DFT results

Task: estimate the r2SCAN result for RuCrSrBaO₆ in P6₃mc.
Answer: formation enthalpy -2.34 eV atom⁻¹

Q: What does r2SCAN give for In₈Cd₄Pt₅ in Amm2?
A: The formation enthalpy is -0.46 eV atom⁻¹.

Q: What does r2SCAN give for TiZr₃N₅ in Cm?
A: The formation enthalpy is -1.78 eV atom⁻¹.

Task: estimate the r2SCAN result for SnAg₂Sc in P3m1.
Answer: formation enthalpy -0.35 eV atom⁻¹

Q: What does r2SCAN give for In₂GdO₄ in R-3m?
A: The formation enthalpy is -2.29 eV atom⁻¹.

Task: estimate the r2SCAN+rVV10 result for VAuSe₃ in P2₁/m.
Answer: formation enthalpy -0.53 eV atom⁻¹

Q: What does r2SCANh give for Fr2AgInF6 in Fm-3m?
A: The formation enthalpy is -2.63 eV atom⁻¹.

Task: estimate the r2SCAN+rVV10 result for Nb₄CoSiTe₂Se₂ in Ibam.
Answer: formation enthalpy -0.68 eV atom⁻¹

Task: estimate the r2SCAN result for Ag2TaSbO6 in C2/m.
Answer: formation enthalpy -1.67 eV atom⁻¹

Task: estimate the r2SCAN result for Ni₄Mn₂Ba₃As₆ in I4/mmm.
Answer: formation enthalpy -0.82 eV atom⁻¹

Task: estimate the r2SCAN result for ScMgAg in Pnma.
Answer: formation enthalpy -0.22 eV atom⁻¹

Q: What does r2SCAN give for Sr2InAlO5 in Ima2?
A: The formation enthalpy is -2.82 eV atom⁻¹.